Calculations on an O atom (bonded to 4 In; 3.03 Å from the defect) at interstitial H (charge +1; as a hydroxyl; nearest metals Ga at 2.3 Å, In at 2.5 Å, Ga at 2.8 Å, In at 2.9 Å and Zn at 3.0 Å) in amorphous 5:1:3 indium-gallium-zinc oxide with r2SCAN (remark: not checked against measurements; a learned potential made the glass; includes a lasting rearrangement of the glass; without the cell's charged background, about 0.2 eV higher per unit of positive charge; with the core hole its sign may differ) yield an initial-state O 1s binding-energy shift (relative to its element's mean in the defect-free film) of -0.17 eV and an initial-state O 1s binding-energy shift (relative to the same atom without the defect) of 0.22 eV.

With LAK on r²SCAN geometries, we obtain for an H atom (neighbours Ga at 1.63 Å (which has 3 O), Zn at 1.80 Å (3 O); nearest O at 2.83 and 2.89 Å) at an O vacancy holding two H (charge +2; as one H on metal and a hydroxyl; the missing O was bonded to 1 In, 1 Ga and 2 Zn; nearest metals Ga at 1.9 Å, Zn at 2.0 Å, In at 2.6 Å, Ga at 3.3 Å and Zn at 3.5 Å) in amorphous 1:1:4 indium-gallium-zinc oxide (remark: such values missed their lab check, which had only other elements; a learned potential made the glass; the structure isn't a minimum in HSE06) a quadrupole coupling C_Q of ²H of 0.065 MHz and a field-gradient asymmetry η of 0.44.

Calculations on the [Ni(HO2)(H2O2)(O2)(H2O)3]/[Ni(HO2)3(H2O)3]⁻ redox pair in water (ligand, in any protonation state: peroxide) with r²SCAN-D4/SMD//B3LYP-D4 with no outer waters and a literature proton hydration energy (remark: the same calculation in ωB97M-V/SMD missed its lab check; the method's mean absolute error on like measurements is 0.26 V; a ligand is largely a radical, so the oxidation state is only formal) yield a standard reduction potential vs SHE of 0.03 V.

Calculations on a Ga atom (bonded to 5 O; 3.80 Å from the defect) at interstitial H (charge -1; as H on metal; nearest metals In at 1.8 Å, Zn at 2.5 Å, Ga at 2.9 Å, In at 3.1 Å and Ga at 3.1 Å) in a-InGaZnO4 obtained at a quenching rate of 3 K ps⁻¹ with LAK on r²SCAN geometries (remark: such values missed their lab check; a learned potential made the glass; usually not the lowest form at this charge; includes a lasting rearrangement of the glass) yield a quadrupole coupling C_Q of ⁷¹Ga of 10.5 MHz.

With r2SCAN, we obtain for the 36 Zn atoms in amorphous In-Zn mixed oxide with a molar In-to-Zn ratio of 1:1 (defect-free quenched configuration #7) (remark: such values missed their lab check; a learned potential made the glass) a mean size of the quadrupole coupling C_Q of ⁶⁷Zn (over all) of 20.7 MHz and a mean size of the quadrupole coupling C_Q of ⁶⁷Zn (over the 35 bonded to 4 O) of 20.4 MHz.

Calculations on calcium diffusion by exchange with a vacancy in Al3Ru2 (I4/mmm, tetragonal) (Ru-site substitutional–vacancy pair, vacancy also on the Ru site) with RPBE on r²SCAN geometries (remark: not checked against measurements; activation energies built on it missed their lab check) yield a migration barrier (within the (001) plane) of 3.43 eV, a upper bound on the migration barrier (in all three dimensions) of 8.56 eV and a top of the highest hop in which the guest moves (above the lowest guest-vacancy pair) of 3.43 eV.

Calculations on the aqueous cleavage of the Si-Si bond of Si(NH2)3-SiH3 (a cluster model of silicon-rich nitride) by water (neat H₂O, associative path, 3 added explicit H₂O) with LC-ωPBE-D3(BJ)/SMD//B3LYP-D4 (remark: this method missed its lab check) yield a Gibbs energy of the reactant complex relative to the separated reactants (25 °C) of 10.4 kJ/mol, a Gibbs energy of the first transition state relative to the separated reactants (Si-O forms and H transfer, 25 °C) of 69.9 kJ/mol, a Gibbs energy of the first intermediate relative to the separated reactants (adduct, 25 °C) of -8.0 kJ/mol, a Gibbs energy of the second transition state relative to the separated reactants (Si-Si breaks, 25 °C) of 53.6 kJ/mol, a Gibbs energy of the second intermediate relative to the separated reactants (with the bond broken and a new group on the center, 25 °C) of 29.5 kJ/mol and a Gibbs energy of the third transition state relative to the separated reactants (H transfer, 25 °C) of 38.3 kJ/mol.

With PBEsol ΔSCF on r²SCAN+rVV10 geometries, we obtain for a surface Ru atom (bonded to 6 Al and 4 Ru, and to C of the adsorbate; 0.1 Å above the adsorbate-free surface's top heavy atom; one of 4 alike) beside intact adsorbed MgCp2 on clean RuAl(110) surface (θ = 1.00 nm⁻²) (remark: its lab check passed, but had no case like this; partly dissociated, with a bond stretched by over 18%; its calibration, in a metal, may not carry over; at best metastable, as a reacted form is lower) a core-level Ru 3d5/2 binding energy (from the Fermi level, calibrated to one measured line) of 278.66 eV.

With r2SCAN, we obtain for an added W atom in RhSi (Pnma, orthorhombic) (kick-out configuration on an Rh site) a Bader charge of W of 0.56 e, a magnetic moment of W of 0.46 μB, a relaxation volume of 24.1 Å³, a shortest W-Si distance of 2.47 Å and a shortest W-Rh distance of 2.48 Å.

With optB88-vdW//rev-vdW-DF2, we obtain for the reaction Ti(CH3)Cl* → Ti(CH3)* + Cl* on Al-terminated Al3Ti(110) precovered with 5.7 Al(CH3) per nm² (A = 1.4 nm²) (remark: the same calculation in rev-vdW-DF2 missed its lab check on clean surfaces' barriers; the layer has a lower arrangement that the search missed; the barrier may be too high, as the path starts above the reactants' lowest state; the layer rearranges into a higher form than its reference, and a lower one may exist; the search may have missed a lower arrangement of the layer) an activation barrier from the adsorbed reactant of 0.84 eV and an energy of the transition state less that on the clean surface, both relative to the gas of -0.26 eV.

With harmonic transition-state theory on RPBE//rev-vdW-DF2, we obtain for SiH3Cl(a) → SiH3(a) + Cl(a) on Si-terminated TaSi2(10-12) predosed to a coverage of 7.9 Br atoms/nm² (A = 1.53 nm²) (remark: the surface itself rearranges; the layer rearranges into a lower form than its reference; an adsorbed state may be short-lived; the layer has a lower arrangement that the search missed; the layer rearranges into a higher form than its reference, and a lower one may exist; may include a further rebuilding of the surface) a log10 of the backward rate constant in s⁻¹ (300 °C, per site at unit coverages) of 7.2.

Calculations on the reaction Hf(CH3O)(MeCp)2(CH3)* + H* → Hf(CH3O)(MeCp)2* + CH4* on Hf/N-terminated HfN(100) with harmonic transition-state theory on rev-vdW-DF2 (remark: this method missed its lab check on barriers; the barrier may be far too high, as the path may not begin at the reactant's lowest pose) yield a log10 of the forward rate constant in s⁻¹ (200 °C, per site at unit coverages) of -12.5, a log10 of the forward rate constant in s⁻¹ (300 °C, per site at unit coverages) of -8.4, a log10 of the forward rate constant in s⁻¹ (400 °C, per site at unit coverages) of -5.4 and a log10 of the backward rate constant in s⁻¹ (300 °C, per site at unit coverages) of -7.4.